Computed values

When a surface Ga atom (bonded to 3 As, and to N of the adsorbate; 0.2 Å below the adsorbate-free surface's top heavy atom) beside intact adsorbed SiMe3(NHSiMe3) on bare GaAs(110) surface (adsorbate coverage of 0.74 per nm²) is calculated with PBEsol ΔSCF on r2SCAN+rVV10 geometries (remark: its lab check passed, but had no case like this), the core-level Ga 2p3/2 binding-energy shift (relative to the substrate's own line) is 0.16 eV.